PBE run on TaVO5 in P2_1/m, #11, under biaxial strain of -1% in the (100) plane finished: computed band gap = 1.6 eV
PBEsol run on Na3Cu5O4 in Cm, #8 finished: electron effective mass = 1.05 m_e
PBE run on zinc-blende CdS in F-43m, +1% uniaxial strain along [111] finished: energy relative to the unstrained structure = 0.475 meV/atom, tension-positive uniaxial stress = 0.684 GPa
SCAN run on TiMoN2 in P3m1, -1.5% biaxial strain in the (10-10) plane finished: density of states within about 0.4 eV of the Fermi energy = 0.384 states/eV per atom
optB88-vdW run on Al2NP in P-6m2, #187 finished: harmonic mean of the directional hole effective masses = 1.329 m_e
PBEsol run on lithium bismuthate (LiBiO3) in R-3c, #167 (remark: without LO-TO splitting) finished: highest-frequency Γ mode without LO–TO splitting = 622 cm^-1
PBEsol run on In3PAs2 in Pmm2, #25 finished: softest optical mode frequency at q = 0 (negative if unstable) = 40.06 cm^-1
PBE run on WC-type tungsten mononitride, at 4 GPa finished: lattice constant a = 2.856 Å, cell parameter along the c axis = 2.897 Å, crystallographic density Dx = 16.06 g cm⁻³, mean nearest-neighbour (NN) spacing = 2.194 Å, d_min(W–first shell) = 2.194 Å, distance from tungsten to the furthest atom in its first coordination sphere = 2.194 Å [expt.: WN (hexagonal, P-6m2) at ambient pressure: density = 15940 kg/m³; WN (simple hexagonal, P-6m2) at ambient pressure: a = 2.893, c = 2.826 Å (298 K)]
PET-OMAD-S+D3(BJ) (machine-learned potential) run on ordered HfS1.5Se0.5 in P3m1, #156 finished: atomic volume = 21 Å³/atom
PBEsol run on ordered Cd0.5Zn0.5 in Fd-3m, #227 finished: softest optical mode frequency at q = 0 (negative if unstable) = 81.25 cm^-1
PBEsol run on kyawthuite (bismuth antimonate) in C2/c, #15, under biaxial strain of +2% in the (001) plane finished: distance from bismuth to the furthest atom in its first coordination sphere = 2.314 Å, ε⊥ (normal to the (001) plane) = -2.158 %
PBE run on ordered Nb0.5Ta0.5 in P4/mmm, #123 finished: atomic volume = 19 Å³/atom